Task: estimate the r2SCAN result for a (105)-oriented tetragonal molybdenum monoboride surface.
Answer: surface energy 3.09 J/m²

Q: What does r2SCAN give for the (001) surface of Ba4LaO5 (I4)?
A: The surface energy is 0.43 J/m².

Q: What does r2SCAN give for a (11-20)-oriented ZnBeSiO4 surface (R-3)?
A: The surface energy is 1.01 J/m².

Task: estimate the r2SCAN result for a (0001)-oriented Mg2BeSiB2C2 surface (P3m1).
Answer: surface energy 1.79 J/m²

Task: estimate the r2SCAN result for a (001)-oriented ordered BeIn0.5Ga1.5SnAs4 surface (P-4).
Answer: surface energy 0.92 J/m²

Q: What does r2SCAN give for the (111) surface of Cu3In2GaSe6 (C2)?
A: The surface energy is 0.44 J/m².

Q: What does r2SCAN give for a (121)-oriented Co2NiB surface (Pnma)?
A: The surface energy is 2.61 J/m².

Task: estimate the r²SCAN+rVV10 result for a (0001)-oriented Na5Ca2LaN2 surface (P3m1).
Answer: surface energy 0.36 J/m²

Q: What does r²SCAN+rVV10 give for a (101)-oriented In2ZrSe3 surface (P21/m)?
A: The surface energy is 0.34 J/m².

Task: estimate the r2SCAN result for a (301)-oriented MnFeNi2B3 surface (Pnma).
Answer: surface energy 2.57 J/m²

Q: What does r2SCAN give for the (100) surface of Au2Hg3 (P4132) (remark: perhaps lowered by a distortion)?
A: The surface energy is 0.21 J/m².

Task: estimate the r2SCAN result for a (10-10)-oriented YZrPd6 surface (P63/mmc).
Answer: surface energy 1.76 J/m²

Q: What does r2SCAN give for a (001)-oriented Li12Ca2La2Te3 surface (P4/nmm)?
A: The surface energy is 0.36 J/m².

Task: estimate the r2SCAN result for a (130)-oriented Pd7Au2O10 surface (I41).
Answer: surface energy 1.27 J/m²

Task: estimate the r2SCAN result for the (100) surface of MgRhIn (P42/mmc).
Answer: surface energy 1.14 J/m²

Task: estimate the r²SCAN+rVV10 result for a (11-22)-oriented InAl2BiSb2 surface (P3m1).
Answer: surface energy 0.70 J/m²

Q: What does r2SCAN give for a (0001)-oriented LiGaSi5As6 surface (P31m) (remark: may be polar)?
A: The surface energy is 0.23 J/m².

Q: What does r2SCAN give for a (010)-oriented Cs2ZrBi2 surface (Ibam)?
A: The surface energy is 0.12 J/m².

Task: estimate the r2SCAN result for a (001)-oriented BaSr4MgSiTe4 surface (P4/nmm).
Answer: surface energy 0.23 J/m²

Q: What does r²SCAN+rVV10 give for the (001) surface of Sc4SbTe3 (I4/mmm)?
A: The surface energy is 0.56 J/m².

Q: What does r2SCAN give for a (103)-oriented CuBe2AlS4 surface (I-4)?
A: The surface energy is 0.79 J/m².

Q: What does r2SCAN give for a (0001)-oriented Sr2Ni5Ge3 surface (R-3m) (treated as non-magnetic)?
A: The surface energy is 1.09 J/m².

Q: What does r2SCAN give for a (221)-oriented Ta2NbB2 surface (P4/mbm)?
A: The surface energy is 3.37 J/m².

Task: estimate the r2SCAN result for a (111)-oriented Cu2CdSiTeSe3 surface (Cm).
Answer: surface energy 0.39 J/m²